Computed values

WI2(ads) → WI(ads) + I(ads) on the W(110) surface by rev-vdW-DF2 (remark: the barrier may be too low, as DFT didn't follow the whole path) -> W-I distance in the transition state (breaking bond) 4.18 Å, magnitude of the transition state's imaginary frequency (rigid slab) 38 cm-1, net Bader charge on the adsorbate in the transition state -0.91 e